Simulation summary

Fe2NbV3(PO4)6 (P1) was studied in r2SCAN+U, where its bulk modulus equals 137 GPa.

Within DFT-r2SCAN, Ga$_{4}$O$_{15}$Sr$_{6}$Y$_{2}$ (C2, no. 5) is found to have an electron mass (at 4° from the normal to the ab plane) of 0.42 m_e, an electron mass (along b) of 0.43 m_e and an electron mass (at 4° from a) of 0.45 m_e.